Computed values

Tl₃GaS₃ in Cmc2₁ / optB86b-vdW / ΔEf: -0.52 eV atom⁻¹
WS₂ (dopant: Nb, doping density: 10^18.5/cm³, growth: 650 °C at anion share 0.3) / VASP (PBEsol) / log₁₀ of the free-hole density nh in cm⁻³: 17.94 / chemical potential excess over saturation: -0.699 eV
Σ3(112) grain boundary in molybdenum with segregated osmium / our DFT code (PBE) / EGB: 0.188 J/m^2 / embrittlement energy: 0.087 eV per solute / weakest-bound solute segregation energy: -0.605 eV / grain boundary excess volume per unit area: 0.698 Å
BeB₁₀C₄ in C2 / HSE06 hybrid DFT / calculated minimum direct band gap: 2.31 eV
Ca₂Pd₆H in R3m / r2SCAN meta-GGA / mass per unit volume: 8.60 g/cm³ / atomisation energy per atom: 3.99 eV atom⁻¹ / DOS(EF): 0.369 per eV per atom
Ba₂AlNbO₆ (barium aluminum niobate) in Fm3̄m / r2SCAN meta-GGA / mass per unit volume: 6.42 g/cm³ / energy relative to competing phases: 10 meV atom⁻¹ / atomisation energy per atom: 6.34 eV atom⁻¹
CaCuN in P4₂/mmc / HSE06 hybrid DFT / calculated E_gap: 1.38 eV
L10 PtZn in P4/mmm, (101) surface plane / DFT (PBE) / vacuum work function: 4.94 eV